DFT results

Calculations on O vacancy with added N near the amorphous HfO₂/amorphous In₃GaZn₂O₈ interface (2.9 angstroms inside the In₃GaZn₂O₈ (amorphous) from interface 1) with TASK (remark: one site in one model; shallow levels aren't counted; includes a wider rearrangement of the stack) yield a stable defect charge at EF − EV = 0, with EV that of a-In₃GaZn₂O₈ of 3 e and a stable charge state at the CBM of amorphous In₃GaZn₂O₈ of -1 e.